Computed values

Compound  Symmetry  Functional  Interband ε<sub>2</sub> at 3 eV  Interband ε<sub>2</sub> at 5 eV
rhombohedral Y<sub>5</sub>S<sub>4</sub>  R-3m  DFT (r2SCAN)  3.0  3.7